DFT results

* ordered Sn0.25Ge0.375Si0.375 (No. 156): DFT (PBEsol) bulk elastic modulus 65 GPa
* ordered Ge0.7Sn0.2Si0.1 (No. 44): PET-OMat-S (machine-learned potential) bulk elastic modulus 52 GPa
* Hf4C3N (Pm-3m): DFT-LDA bulk elastic modulus 279 GPa
* ordered Mg0.5Zn0.5O (No. 115): DFT (PBEsol) bulk elastic modulus 133 GPa
* MgCdZnO3 (No. 156): MACE-MPA-0 (machine-learned potential) bulk elastic modulus 146 GPa
* InWO3 (No. 221): DFT (PBEsol) bulk elastic modulus 219 GPa
* Sc2AlGaO6 (No. 146): DFT (PBEsol) bulk elastic modulus 189 GPa
* In2Ga2PAs3 (Pmm2): PET-OMat-S (machine-learned potential) bulk elastic modulus 55 GPa
* TaNb2Ge6 (No. 21): DFT (PBE) bulk elastic modulus 146 GPa
* InGaAl4P6 (No. 156): GFN1-xTB (tight binding) bulk elastic modulus 70 GPa
* K3RbSeS4 (No. 160): MACE-MPA-0 (machine-learned potential) bulk elastic modulus 15 GPa
* WGeSi (No. 123): MACE-MPA-0 (machine-learned potential) bulk elastic modulus 215 GPa